DFT results

Formula	Symmetry	System	Theory	Calculated E$_{g}$ (direct) [eV]	measured
orthorhombic Zn$_{6}$S$_{5}$Se	C222, No. 21	-	HSE06	3.170	-
zinc-blende GaN	F-43m, No. 216	biaxial ε$_{∥}$ = -2.4%, (001) plane	WC	1.605	unstrained GaN (zincblende, F-43m): band gap 3.24 eV (300 K, direct)